First-principles data

Calculations on CdSn$_2$O$_5$ (cadmium tin oxide) [Cmcm] (wavelength: 355, thickness: 2000, diameter: 80, bias: 5, gap: HSE06, bands: semilocal, shift: 0.15) with AMSET (on r²SCAN's bands) (remark: with an input set by hand) yield a mobility of electrons in the photodiode of 219.9 cm²/(V s) and a mobility of holes in the photodiode of 12.3 cm²/(V s).

With AMSET (on HSE06's bands), we obtain for Ge$_4$MgSe$_2$ [R-3m] (wavelength: 850, thickness: 1500, diameter: 30, bias: 3, gap: HSE06, bands: hse06) a mobility of electrons in the photodiode of 1227.3 cm²/(V s) and a mobility of holes in the photodiode of 924.7 cm²/(V s).

Calculations on cubic spinel GeO$_4$Zn$_2$ (wavelength: 266, thickness: 1200, diameter: 40, bias: 3, gap: HSE06, bands: semilocal) with AMSET (on r²SCAN's bands) yield a mobility of electrons in the photodiode of 233.0 cm²/(V s) and a mobility of holes in the photodiode of 10.3 cm²/(V s).

Calculations on CaScGaO$_4$ (calcium scandium gallium oxide) [Pnma] (wavelength: 193, thickness: 2000, diameter: 80, bias: 5, gap: HSE06, bands: semilocal) with AMSET (on r²SCAN's bands) yield a mobility of electrons in the photodiode of 24.3 cm²/(V s) and a mobility of holes in the photodiode of 8.7 cm²/(V s).

With AMSET (on r²SCAN's bands), we obtain for orthorhombic GaLaO$_3$ [Pnma] (wavelength: 193, thickness: 2000, diameter: 80, bias: 5, gap: HSE06, bands: semilocal, shift: 0.55) (remark: with an input set by hand) a mobility of electrons in the photodiode of 69.3 cm²/(V s) and a mobility of holes in the photodiode of 6.7 cm²/(V s).

Calculations on zinc-blende CdSe (wavelength: 630, thickness: 500, diameter: 5, bias: 0, gap: G0W0, bands: semilocal) with AMSET (on r²SCAN's bands) yield a mobility of electrons in the photodiode of 553.7 cm²/(V s) and a mobility of holes in the photodiode of 30.0 cm²/(V s).

Calculations on K2Na2ScIn3O8 [R-3m] (wavelength: 248, thickness: 2000, diameter: 50, bias: 3, gap: HSE06, bands: semilocal) with AMSET (on r²SCAN's bands) yield a mobility of electrons in the photodiode of 111.6 cm²/(V s) and a mobility of holes in the photodiode of 3.3 cm²/(V s).

With AMSET (on r²SCAN's bands), we obtain for monoclinic O$_3$Y$_2$ [C2/m] (wavelength: 193, thickness: 2000, diameter: 50, bias: 3, gap: HSE06, bands: semilocal) a mobility of electrons in the photodiode of 12.6 cm²/(V s) and a mobility of holes in the photodiode of 3.3 cm²/(V s).